Computed values

## amorphous Ga-Zn oxide (Ga:Zn = 1:2), Zn atom (bonded to 4 O; 3.65 Å from the defect) at an O vacancy (charge +2; the missing O was bonded to 1 Ga and 2 Zn; nearest metals Ga at 1.9 Å, Zn at 2.6 Å, Zn at 3.0 Å, Ga at 3.0 Å and Zn at 3.6 Å)
r²SCAN results
remark: not checked against measurements; a learned potential made the glass; without the cell's charged background, about 0.2 eV higher per unit of positive charge; with the core hole its sign may differ
Zn 1s XPS binding energy shift (initial-state approximation) referenced to the mean of all Zn sites in the defect-free film: -0.37 eV
Zn 1s binding energy shift in the initial-state approximation, relative to the same atom without the defect: -0.29 eV

## amorphous In-Zn oxide (In:Zn = 1:1), Zn atom (bonded to 4 O; 3.16 Å from the defect) at interstitial H (charge -1; as H on metal; nearest metals In at 1.8 Å, In at 1.9 Å, Zn at 2.9 Å, Zn at 3.0 Å and Zn at 3.2 Å)
r²SCAN results
remark: not checked against measurements; a learned potential made the glass; usually not the lowest form at this charge; without the cell's charged background, about 0.2 eV higher per unit of positive charge; with the core hole its sign may differ
Zn 1s XPS binding energy shift (initial-state approximation) referenced to the mean of all Zn sites in the defect-free film: 0.53 eV
Zn 1s binding energy shift in the initial-state approximation, relative to the same atom without the defect: -0.14 eV

## In-Ga-Zn oxide (amorphous, 1:1:2 metal atomic ratio), Zn atom (bonded to 4 O; 3.83 Å from the defect) at interstitial H (charge -1; as H on metal; nearest metals Zn at 1.6 Å, In at 1.9 Å, Ga at 2.5 Å, Ga at 3.0 Å and Ga at 3.4 Å)
r²SCAN results
remark: not checked against measurements; a learned potential made the glass; usually not the lowest form at this charge; includes a lasting rearrangement of the glass; without the cell's charged background, about 0.2 eV higher per unit of positive charge; with the core hole its sign may differ
Zn 1s XPS binding energy shift (initial-state approximation) referenced to the mean of all Zn sites in the defect-free film: -0.34 eV
Zn 1s binding energy shift in the initial-state approximation, relative to the same atom without the defect: -0.04 eV

## In-Zn-O in the amorphous phase (In:Zn at. ratio 1:3), Zn atom (bonded to 4 O; 3.99 Å from the defect) (the higher in shift of 2 such) at an O vacancy with one H 3.9 Å away (charge -1; as H on metal; the missing O was bonded to 1 In and 3 Zn; the metals nearest to the vacant site are Zn at 1.5 Å, Zn at 1.7 Å, Zn at 1.8 Å, Zn at 2.6 Å and Zn at 2.9 Å)
r²SCAN results
remark: not checked against measurements; a learned potential made the glass; metals trap two of the electrons, and in HSE06 such forms are almost never as stable as charge +1; without the cell's charged background, about 0.2 eV higher per unit of positive charge; with the core hole its sign may differ
Zn 1s XPS binding energy shift (initial-state approximation) referenced to the mean of all Zn sites in the defect-free film: -0.11 eV
Zn 1s binding energy shift in the initial-state approximation, relative to the same atom without the defect: 0.01 eV

## amorphous Ga-Zn oxide (Ga:Zn = 1:5), Zn atom (bonded to 4 O; 3.92 Å from the defect) at interstitial H (charge -1; as a hydroxyl; nearest metals Ga at 2.4 Å, Zn at 2.4 Å, Zn at 2.8 Å, Zn at 3.0 Å and Zn at 3.1 Å)
r²SCAN results
remark: not checked against measurements; a learned potential made the glass; metals trap two of the electrons, and in HSE06 such forms are almost never as stable as charge +1; includes a lasting rearrangement of the glass; without the cell's charged background, about 0.2 eV higher per unit of positive charge; with the core hole its sign may differ
Zn 1s XPS binding energy shift (initial-state approximation) referenced to the mean of all Zn sites in the defect-free film: 0.26 eV
Zn 1s binding energy shift in the initial-state approximation, relative to the same atom without the defect: -0.03 eV

## Ga-Zn-O in the amorphous phase (Ga:Zn at. ratio 1:1), Zn atom (bonded to 4 O; 2.58 Å from the defect) at interstitial H (charge +1; as a hydroxyl; nearest metals Ga at 2.4 Å, Zn at 2.6 Å, Ga at 3.2 Å, Zn at 3.4 Å and Zn at 3.6 Å)
r²SCAN results
remark: not checked against measurements; a learned potential made the glass; includes a lasting rearrangement of the glass; without the cell's charged background, about 0.2 eV higher per unit of positive charge; with the core hole its sign may differ
Zn 1s XPS binding energy shift (initial-state approximation) referenced to the mean of all Zn sites in the defect-free film: -0.36 eV
Zn 1s binding energy shift in the initial-state approximation, relative to the same atom without the defect: 0.15 eV

## In-Ga-Zn oxide (amorphous, 2:1:2 metal atomic ratio), Zn atom (bonded to 4 O; 3.86 Å from the defect) at an O vacancy with one H 2.2 Å away (charge -1; as H on metal; the missing O was bonded to 3 In and 1 Ga; the metals nearest to the vacant site are Ga at 1.6 Å, In at 2.2 Å, In at 2.5 Å, In at 2.5 Å and Ga at 3.4 Å)
r²SCAN results
remark: not checked against measurements; a learned potential made the glass; it may ionize in a larger cell; metals trap two of the electrons, and in HSE06 such forms are almost never as stable as charge +1; without the cell's charged background, about 0.2 eV higher per unit of positive charge; with the core hole its sign may differ
Zn 1s XPS binding energy shift (initial-state approximation) referenced to the mean of all Zn sites in the defect-free film: -0.13 eV
Zn 1s binding energy shift in the initial-state approximation, relative to the same atom without the defect: -0.39 eV

## In-Ga-Zn oxide (amorphous, 2:1:3 metal atomic ratio), Zn atom (bonded to 4 O; 2.52 Å from the defect) at an O vacancy holding one H (charge +1; as H on metal; the missing O was bonded to 2 In and 2 Zn; nearest metals Zn at 2.0 Å, In at 2.1 Å, In at 2.4 Å, Zn at 2.5 Å and Zn at 3.5 Å)
r²SCAN results
remark: not checked against measurements; a learned potential made the glass; without the cell's charged background, about 0.2 eV higher per unit of positive charge; with the core hole its sign may differ
Zn 1s XPS binding energy shift (initial-state approximation) referenced to the mean of all Zn sites in the defect-free film: 0.30 eV
Zn 1s binding energy shift in the initial-state approximation, relative to the same atom without the defect: 0.43 eV

## Ga-Zn-O in the amorphous phase (Ga:Zn at. ratio 5:1), Zn atom (bonded to 4 O; 3.32 Å from the defect) at an O vacancy holding two H (charge +2; as one H on metal and a hydroxyl; the missing O was bonded to 2 Ga and 1 Zn; nearest metals Ga at 1.8 Å, Ga at 2.1 Å, Zn at 2.5 Å, Ga at 2.9 Å and Ga at 3.1 Å)
r²SCAN results
remark: not checked against measurements; a learned potential made the glass; without the cell's charged background, about 0.2 eV higher per unit of positive charge; with the core hole its sign may differ
Zn 1s XPS binding energy shift (initial-state approximation) referenced to the mean of all Zn sites in the defect-free film: 0.32 eV
Zn 1s binding energy shift in the initial-state approximation, relative to the same atom without the defect: 0.17 eV

## In-Ga-Zn oxide (amorphous, 3:1:1 metal atomic ratio), Zn atom (bonded to 5 O; 2.91 Å from the defect) at interstitial H (charge +1; as a hydroxyl; nearest metals In at 2.5 Å, Ga at 2.6 Å, Zn at 2.6 Å, In at 2.6 Å and In at 2.7 Å)
r²SCAN results
remark: not checked against measurements; a learned potential made the glass; without the cell's charged background, about 0.2 eV higher per unit of positive charge; with the core hole its sign may differ
Zn 1s XPS binding energy shift (initial-state approximation) referenced to the mean of all Zn sites in the defect-free film: 0.12 eV
Zn 1s binding energy shift in the initial-state approximation, relative to the same atom without the defect: 0.08 eV

## In-Zn-O in the amorphous phase (In:Zn at. ratio 1:5), Zn atom (bonded to 4 O; 3.66 Å from the defect) at an O vacancy (charge 0; the missing O was bonded to 1 In and 3 Zn; nearest metals Zn at 1.6 Å, Zn at 2.1 Å, Zn at 2.3 Å, In at 2.6 Å and Zn at 3.3 Å)
r²SCAN results
remark: not checked against measurements; a learned potential made the glass; with the core hole its sign may differ
Zn 1s XPS binding energy shift (initial-state approximation) referenced to the mean of all Zn sites in the defect-free film: -0.27 eV
Zn 1s binding energy shift in the initial-state approximation, relative to the same atom without the defect: -0.01 eV

## In-Ga-Zn oxide (amorphous, 3:2:1 metal atomic ratio), Zn atom (bonded to 4 O; 3.76 Å from the defect) at interstitial H (charge -1; as H on metal; nearest metals In at 1.8 Å, In at 1.9 Å, Zn at 3.0 Å, In at 3.2 Å and Ga at 3.2 Å)
r²SCAN results
remark: not checked against measurements; a learned potential made the glass; usually not the lowest form at this charge; includes a lasting rearrangement of the glass; without the cell's charged background, about 0.2 eV higher per unit of positive charge; with the core hole its sign may differ
Zn 1s XPS binding energy shift (initial-state approximation) referenced to the mean of all Zn sites in the defect-free film: 0.23 eV
Zn 1s binding energy shift in the initial-state approximation, relative to the same atom without the defect: -0.14 eV

## In-Ga-Zn oxide (amorphous, 1:3:6 metal atomic ratio), Zn atom (bonded to 4 O; 3.90 Å from the defect) at interstitial H (charge +1; as a hydroxyl; nearest metals Ga at 2.4 Å, Zn at 2.6 Å, Zn at 2.6 Å, Ga at 2.8 Å and Zn at 3.1 Å)
r²SCAN results
remark: not checked against measurements; a learned potential made the glass; without the cell's charged background, about 0.2 eV higher per unit of positive charge; with the core hole its sign may differ
Zn 1s XPS binding energy shift (initial-state approximation) referenced to the mean of all Zn sites in the defect-free film: 0.21 eV
Zn 1s binding energy shift in the initial-state approximation, relative to the same atom without the defect: 0.04 eV

## In-Ga-Zn oxide (amorphous, 1:3:2 metal atomic ratio), Zn atom (bonded to 5 O; 2.81 Å from the defect) at interstitial H (charge -1; as a hydroxyl; nearest metals Zn at 2.4 Å, Ga at 2.4 Å, In at 2.7 Å, Zn at 2.8 Å and Zn at 2.8 Å)
r²SCAN results
remark: not checked against measurements; a learned potential made the glass; metals trap two of the electrons, and in HSE06 such forms are almost never as stable as charge +1; without the cell's charged background, about 0.2 eV higher per unit of positive charge; with the core hole its sign may differ
Zn 1s XPS binding energy shift (initial-state approximation) referenced to the mean of all Zn sites in the defect-free film: 0.10 eV
Zn 1s binding energy shift in the initial-state approximation, relative to the same atom without the defect: 0.07 eV

## In-Ga-Zn oxide (amorphous, 5:1:6 metal atomic ratio), Zn atom (neighbours O at 1.91, 1.93, 1.95 and 2.05 Å; nearest metal Ga at 3.00 Å; 3.68 Å from the defect) at interstitial H (charge +1; as a hydroxyl; nearest metals Zn at 2.4 Å, Ga at 2.5 Å, In at 2.7 Å, In at 2.7 Å and In at 3.0 Å)
r²SCAN results
remark: not checked against measurements; a learned potential made the glass; includes a lasting rearrangement of the glass; without the cell's charged background, about 0.2 eV higher per unit of positive charge; with the core hole its sign may differ
Zn 1s XPS binding energy shift (initial-state approximation) referenced to the mean of all Zn sites in the defect-free film: -0.32 eV
Zn 1s binding energy shift in the initial-state approximation, relative to the same atom without the defect: 0.17 eV

## Ga-Zn-O in the amorphous phase (Ga:Zn at. ratio 2:1), Zn atom (bonded to 4 O; 3.56 Å from the defect) at an O vacancy holding two H (charge 0; as two H on metals; the missing O was bonded to 2 Ga and 1 Zn; nearest metals Ga at 1.7 Å, Ga at 1.9 Å, Zn at 2.0 Å, Zn at 3.0 Å and Ga at 3.1 Å)
r²SCAN results
remark: not checked against measurements; a learned potential made the glass; with the core hole its sign may differ
Zn 1s XPS binding energy shift (initial-state approximation) referenced to the mean of all Zn sites in the defect-free film: 0.14 eV
Zn 1s binding energy shift in the initial-state approximation, relative to the same atom without the defect: 0.06 eV

## non-crystalline InGaZnO₄, Zn atom (bonded to 4 O; 3.81 Å from the defect) at an O vacancy with one H 2.6 Å away (charge -1; as H on metal; the missing O was bonded to 1 In, 1 Ga and 1 Zn; the metals nearest to the vacant site are In at 1.5 Å, Ga at 1.6 Å, Ga at 2.6 Å, Ga at 3.5 Å and Ga at 3.6 Å)
r²SCAN results
remark: not checked against measurements; a learned potential made the glass; the structure isn't a minimum in HSE06; metals trap two of the electrons, and in HSE06 such forms are almost never as stable as charge +1; without the cell's charged background, about 0.2 eV higher per unit of positive charge; with the core hole its sign may differ
Zn 1s XPS binding energy shift (initial-state approximation) referenced to the mean of all Zn sites in the defect-free film: -0.39 eV
Zn 1s binding energy shift in the initial-state approximation, relative to the same atom without the defect: -0.23 eV

## In-Zn-O in the amorphous phase (In:Zn at. ratio 2:1), Zn atom (bonded to 4 O; 3.99 Å from the defect) at an O vacancy holding one H (charge -1; as H on metal; the missing O was bonded to 4 In; nearest metals In at 2.0 Å, In at 2.2 Å, In at 2.3 Å, In at 2.6 Å and Zn at 3.5 Å)
r²SCAN results
remark: not checked against measurements; a learned potential made the glass; it may ionize in a larger cell; metals trap two of the electrons, and in HSE06 such forms are almost never as stable as charge +1; without the cell's charged background, about 0.2 eV higher per unit of positive charge; with the core hole its sign may differ
Zn 1s XPS binding energy shift (initial-state approximation) referenced to the mean of all Zn sites in the defect-free film: 0.22 eV
Zn 1s binding energy shift in the initial-state approximation, relative to the same atom without the defect: 0.02 eV

## In-Zn-O in the amorphous phase (In:Zn at. ratio 5:1), Zn atom (bonded to 5 O; to 4 O without the defect; 2.60 Å from the defect) at an O vacancy (charge +2; the missing O was bonded to 2 In and 1 Zn; nearest metals Zn at 2.1 Å, In at 2.5 Å, In at 2.5 Å, Zn at 2.6 Å and In at 3.4 Å)
r²SCAN results
remark: not checked against measurements; a learned potential made the glass; without the cell's charged background, about 0.2 eV higher per unit of positive charge; with the core hole its sign may differ
Zn 1s XPS binding energy shift (initial-state approximation) referenced to the mean of all Zn sites in the defect-free film: -0.13 eV
Zn 1s binding energy shift in the initial-state approximation, relative to the same atom without the defect: -0.02 eV

## In-Ga-Zn oxide (amorphous, 1:4:1 metal atomic ratio), Zn atom (bonded to 4 O; 2.54 Å from the defect) at interstitial H (charge +1; as a hydroxyl; nearest metals Ga at 2.4 Å, Zn at 2.5 Å, In at 2.6 Å, In at 2.8 Å and Zn at 3.4 Å)
r²SCAN results
remark: not checked against measurements; a learned potential made the glass; without the cell's charged background, about 0.2 eV higher per unit of positive charge; with the core hole its sign may differ
Zn 1s XPS binding energy shift (initial-state approximation) referenced to the mean of all Zn sites in the defect-free film: 0.05 eV
Zn 1s binding energy shift in the initial-state approximation, relative to the same atom without the defect: 0.20 eV

## In-Zn-O in the amorphous phase (In:Zn at. ratio 1:2), Zn atom (bonded to 4 O; 3.00 Å from the defect) at interstitial H (charge -1; as H on metal; nearest metals Zn at 1.6 Å, Zn at 1.9 Å, In at 2.2 Å, Zn at 3.0 Å and In at 3.4 Å)
r²SCAN results
remark: not checked against measurements; a learned potential made the glass; usually not the lowest form at this charge; without the cell's charged background, about 0.2 eV higher per unit of positive charge; with the core hole its sign may differ
Zn 1s XPS binding energy shift (initial-state approximation) referenced to the mean of all Zn sites in the defect-free film: 0.37 eV
Zn 1s binding energy shift in the initial-state approximation, relative to the same atom without the defect: 0.55 eV

## In-Ga-Zn oxide (amorphous, 2:3:1 metal atomic ratio), Zn atom (bonded to 4 O; 3.07 Å from the defect) at an O vacancy (charge 0; the missing O was bonded to 2 In and 1 Ga; nearest metals Ga at 1.5 Å, In at 1.7 Å, In at 2.5 Å, Ga at 2.8 Å and Zn at 3.1 Å)
r²SCAN results
remark: not checked against measurements; a learned potential made the glass; with the core hole its sign may differ
Zn 1s XPS binding energy shift (initial-state approximation) referenced to the mean of all Zn sites in the defect-free film: 0.37 eV
Zn 1s binding energy shift in the initial-state approximation, relative to the same atom without the defect: 0.23 eV

## In-Ga-Zn oxide (amorphous, 1:2:1 metal atomic ratio), Zn atom (neighbours O at 1.84, 1.87 and 1.96 Å; nearest metal Zn at 2.79 Å), quenched sample no. 8, free of defects
r²SCAN results
remark: not checked against measurements; a learned potential made the glass
Zn 1s XPS binding energy shift (initial-state approximation) referenced to the mean of all Zn sites in the defect-free film: 0.18 eV

## In-Ga-Zn oxide (amorphous, 1:1:4 metal atomic ratio), Zn atom (with a share of the trapped electrons; neighbours O at 2.01, 2.05 and 2.08 Å; nearest metal Zn at 2.44 Å; 4.5 Å from the defect) at interstitial H (charge -1; as a hydroxyl; nearest metals Zn at 2.3 Å, Zn at 2.5 Å, Zn at 2.5 Å, Zn at 2.6 Å and Zn at 2.9 Å)
r²SCAN results
remark: not checked against measurements; a learned potential made the glass; metals trap two of the electrons, and in HSE06 such forms are almost never as stable as charge +1; includes a lasting rearrangement of the glass; without the cell's charged background, about 0.2 eV higher per unit of positive charge; with the core hole its sign may differ
Zn 1s XPS binding energy shift (initial-state approximation) referenced to the mean of all Zn sites in the defect-free film: 0.68 eV
Zn 1s binding energy shift in the initial-state approximation, relative to the same atom without the defect: 0.92 eV